WCoGe in Pnma; PBEsol; density of states within about 0.4 eV of the Fermi level: 0.726 states/eV per atom